1. ZnInGaO4 (space group R3m), As on Ga's site, ordered model, neutral, 1e20 defects/cm³, averaged over directions: r2SCAN + T-matrix and Boltzmann transport (remark: this method missed its lab check; the real, disordered material conducts heat much less well; rough, as an atom is too loosely held to be harmonic) phonon thermal conductivity at 300 K with the defect's mass mismatch but unchanged force constants 24.8 W/mK, phonon thermal conductivity at 300 K with defect-induced force-constant changes but no mass difference 16.8 W/mK
2. 3C-carborundum, substitutional lithium on the carbon site (LiC), charge state +3, off-site Li (interstitial–vacancy-like), free-carrier scattering neglected, defect concentration 1×10²⁰ cm⁻³: r2SCAN + T-matrix and Boltzmann transport (remark: this method missed its lab check on dopants that give free carriers; the defect's scattering is probably a little low; may not be converged in the phonon mesh) phonon thermal conductivity at 300 K with defect-induced force-constant changes but no mass difference 216 W/mK
3. wurtzite AlN (space group P63mc), interstitial O, charge -2, no free-carrier scattering, averaged over directions: r2SCAN + T-matrix and Boltzmann transport (remark: this method missed its lab check on dopants that give free carriers; the defect's scattering is probably a little low) lattice thermal conductivity (LTC) with 1 × 10^17 defects/cm^3 at T = 300 K 343 W/mK, lattice thermal conductivity (LTC) with 1 × 10^18 defects/cm^3 at T = 300 K 331 W/mK, lattice thermal conductivity κl (300 K, 1e19 defects/cm³) 260 W/mK, lattice thermal conductivity (LTC) with 1 × 10^20 defects/cm^3 at T = 300 K 118 W/mK, lattice thermal conductivity at 300 K for a defect concentration of 1 × 10²¹ cm⁻³ 35.9 W/mK
4. α-aluminium oxide (space group No. 167), substitutional indium on the aluminum site (InAl), 1 × 10²⁰ neutral defects per cubic centimeter: HSE06 (partly with r2SCAN force constants) + T-matrix and Boltzmann transport (remark: the same calculation in r2SCAN missed its lab check) phonon thermal conductivity normal to the c-axis at 300 K 27.6 W/mK, c-axis lattice thermal conductivity κL at 300 K 28.3 W/mK